Calculated properties

SnGeSi4N8 (Pm) | PBEsol | static εr: 9.8
calcite-type ScBO₃ (R3̄c, no. 167) | PBEsol | static εr: 14.5
ellisite (Tl3AsS3) (R3m) | PBEsol (remark: doubtful) | static εr: 25.4